Calculated properties

A neutral O vacancy in PbZrO4 in P2/c (O-rich) was studied in r²SCAN, where its defect formation enthalpy ΔH<sub>f</sub> equals 2.30 eV.
Within HSE06 with spin-orbit coupling, BeAl2C2 in R3m is found to have a ΔE<sub>g</sub> (smallest vertical gap minus band gap, HSE06 with SOC) of 0.84 eV and a SOC-induced band gap narrowing (HSE06) of 0.00 eV.
Pb<sub>10</sub>Ir<sub>6</sub>O<sub>27</sub> in R3m was studied in r²SCAN, where its bulk elastic modulus equals 135 GPa.
H at an interstitial site in zinc-blende magnesium telluride was studied in r²SCAN, where its binding energy for single-H insertion equals -1.93 eV, its partial atomic volume of a single added H atom equals 1.0 Å³ and its net spin moment change of the simulation cell after inserting one hydrogen atom equals 1 Bohr magnetons.
Within TASK, CuBe3AlO5 in P63mc is found to have a calculated energy difference ΔE<sub>g</sub> between the smallest direct and fundamental band gaps in TASK of 0.00 eV.
Within r2SCAN+rVV10, a (01-14)-oriented NaYZn<sub>2</sub>S<sub>4</sub> surface in P-3m1 is found to have a γ<sub>surf</sub> of 0.63 J/m^2.
Within a constant relaxation time in r2SCAN with spin-orbit coupling, NbPtAl in F-43m (temperature: 300) is found to have an undoped Seebeck coefficient at 300 K of -64 μV K⁻¹.
A F-for-O substitution in tuite (tricalcium phosphate) was studied in the study of a defect in HSE06 (on r2SCAN's structures), where its dopant donor level below the CBM (HSE06) equals 2.42 eV, its defect acceptor ionization energy E<sub>A</sub> − E<sub>V</sub> calculated with HSE06 equals 5.07 eV and its deepest defect level from the nearest band edge (HSE06) equals 2.42 eV.